Simulation summary

Formula & System & Theory & Remark & Result \\
\hline
Si3≡Si• dangling bond near the SiO$_{2}$/Si(001) interface, model 3 & 0.8 Å into the Si from interface 2, total charge 0, reaction: Si• + NH3 → Si-NH2 + H & hybrid DFT (HSE06) & one path at one site in one model; the bonds that change differ from those named; the released atom ends up bonded, not free; not checked against measurements & energy of the transition state relative to the neutral dangling bond alone and NH3 in the gas 1.42 eV \\
Ge DB (Si3≡Ge•) near the relaxed-Si$_{0.75}$Ge$_{0.25}$(001)/SiO$_{2}$ interface & 0.5 Å into the Si0.75Ge0.25 from interface 2, total charge 0, reaction: Ge• + NH3 → Ge-NH2 + H & HISS & one path at one site in one model; the bonds that change differ from those named; the released atom ends up bonded, not free; an end point may not be fully relaxed; not checked against measurements & energy of the transition state relative to the neutral dangling bond alone and NH3 in the gas 1.92 eV \\
germanium dangling bond with two Si back-bonds and one Ge back-bond near the SiO$_{2}$/Si$_{0.5}$Ge$_{0.5}$(001) interface, Si$_{0.5}$Ge$_{0.5}$ relaxed & 0.5 Å into the Si0.5Ge0.5 from interface 2, total charge 0, reaction: Ge• + NH3 → Ge-NH2 + H & RPBE & one path at one site in one model; the bonds that change differ from those named; the released atom ends up bonded, not free; not checked against measurements & energy of the transition state relative to the neutral dangling bond alone and NH3 in the gas 1.53 eV; energy of the final state relative to the neutral dangling bond alone and NH3 in the gas 1.25 eV \\